First-principles data

Formula  System  Method  Remark  log10 of the equilibrium site occupancy (fraction of sites) by the intact molecule at 250 °C, neglecting reactions
a-SiO2 with a Si-CH3 coverage of 4.1 nm⁻²  Mo(CO)6 adsorbed, 1.45 nm² cell, gas at 10 Pa  transition-state theory on HSE06-D3(BJ)//r2SCAN+rVV10  not checked against measurements; one patch of a glass that a learned potential made; the slab may have a lower form  -7.3